Pd6SnPb in R-3m, no. 166 (superlattice with 2/2 periodicity) was studied in PET-MAD-S 1.6 (machine-learned potential), where its G_Hill equals 49.19 GPa, its E_VRH equals 131.2 GPa, its VRH Poisson's ratio equals 0.334, its longitudinal wave velocity of the polycrystalline aggregate equals 4.032 km/s, its transverse wave speed c_T in a polycrystalline solid equals 2.015 km/s and its Debye temperature from elastic constants equals 264.2 K.